DFT results

transition-state theory on optB88-vdW//r2SCAN+rVV10 gives the reaction MoCl5 → MoCl4* + Cl* at a full inhibitor layer of octylphosphonic acid (bound by OctPO3H2 → PC8H18O3* + ½ H2; 5.0 per nm²), less one molecule per cell, on clean TiN(100) (1.78 nm² cell, gas at 10 Pa) (remark: not checked against measurements; a product has no bond to the surface, and might desorb; an unconfirmed saddle; each molecule is taken to wait as the bound ion; the adsorbed precursor is ionized, so this holds only at about one per cell; the product can fall back, so it assumes a further step that takes 1 s; with estimated vibrations) a log10 of the net rate per site in s⁻¹ at 250 °C, ignoring competing reactions of 0.5, a log10 of the net rate per site in s⁻¹ at 400 °C, ignoring competing reactions of -1.7 and a log10 of the net rate per site in s⁻¹ at 550 °C, ignoring competing reactions of -4.1.

transition-state theory on rev-vdW-DF2//r2SCAN+rVV10 predicts that the reaction Rh(acac)3 → C15H20O6Rh* + H* (by C-H scission; Rh(acac)3 = tris(acetylacetonato)rhodium) at a full inhibitor layer of aniline (bound by aniline → C6H6N* + ½ H2; 1.9 per nm²) on Ru (0001), bare (1.57 nm² cell, gas at 10 Pa) (remark: not checked against measurements; assumes that the H is carried off; with estimated vibrations) has a log10 of the net rate per site in s⁻¹ at 150 °C, ignoring competing reactions of -2.6, a log10 of the net rate per site in s⁻¹ at 250 °C, ignoring competing reactions of -3.2 and a log10 of the net rate per site in s⁻¹ at 350 °C, ignoring competing reactions of -3.6.

transition-state theory on optB88-vdW//r2SCAN+rVV10 predicts that the reaction [C3H3N2]H* + Hf(NMe2)4 → [C3H3N2]Hf(NMe2)3* + HNMe2 (Hf(NMe2)4 = tetrakis(dimethylamido)hafnium) at a full inhibitor layer of imidazole (bound by imidazole + OH* → C3H3N2* + H2O; 3.3 per nm²), less one molecule per cell, on amorphous HfO2 with 6.7 OH per nm² (1.19 nm² cell, gas at 10 Pa) (remark: not checked against measurements; an unconfirmed saddle; one patch of a glass that a learned potential made; other bonds change too; with estimated vibrations) has an Arrhenius activation energy for reaction from the adsorbed state (250 °C) of 0.08 eV, a common logarithm of the forward reaction rate coefficient (per second, from the adsorbed state) at 250 °C of 10.0, a decadic logarithm of the reverse reaction rate constant, k in s⁻¹, at 250 °C of 8.6 and a log10 of the reaction probability at 250 °C of 0.0.

transition-state theory on r2SCAN+rVV10 predicts that MoCl5 adsorbed on a full inhibitor layer of acetone (bound by acetone → C3H5O* + ½ H2; 4.7 per nm²), less one molecule per cell, on W (110), bare (1.48 nm² cell, gas at 10 Pa) (remark: not checked against measurements; the inhibitors move aside, over an unknown barrier; with estimated vibrations) has a log10 of the equilibrium fractional coverage by the intact molecule at 400 °C, ignoring reactions of 0.0.

optB88-vdW//r2SCAN+rVV10 predicts that the reaction Ru(tmm)(CO)3 → Ru(tmm)(CO)2* + CO* (Ru(tmm)(CO)3 = tricarbonyl(trimethylenemethane)ruthenium) at a full inhibitor layer of butyl(dimethylamino)dimethylsilane (bound by SiMe2(nBu)(NMe2) → SiC8H20N* + ½ H2; 1.3 per nm²), less one molecule per cell, on Cu (111), bare (1.48 nm² cell) (remark: not checked against measurements) has a saddle-point energy relative to the isolated reactants of -0.14 eV, an activation barrier from the adsorbed state of 0.50 eV, a transition-state energy difference between the inhibited and uninhibited surfaces (inhibited − uninhibited, each at its best site) of -0.10 eV and an E(adsorbed products) − E(separated reactants) of -1.21 eV.

rev-vdW-DF2//r2SCAN+rVV10 gives dicarbonyl(methylcyclopentadienyl)(nitrosyl)molybdenum adsorbed on a full inhibitor layer of (dimethylamino)trimethylsilane (bound by SiMe3(NMe2) + H* → SiC3H9* + C2H7N; 2.8 per nm²), less one molecule per cell, on a-SiO2 (4.1 OH/nm²) (1.45 nm² cell) (remark: not checked against measurements; one patch of a glass that a learned potential made; the slab has a lower form) a non-dissociative adsorption energy (negative if bound) of -0.66 eV.